Computed values

Si(111), with one H on each top Si atom, then modified (added H: 6.9 per nm²), recoil ejection of SiH3 from the surface, COM kick to SiH3 along the outward normal, 1 Si-Si bond to slab, group's Si at depth 0.68 Å from topmost atom, A_cell = 1.15 nm², T = 0 K by r2SCAN meta-GGA (remark: Bader's method divides the host's own bonds unreliably) → Bader partial charge on the recoil silicon atom before it is kicked 1.91 e, average QTAIM charge of the Si atoms directly bonded to it before the impulse -0.01 e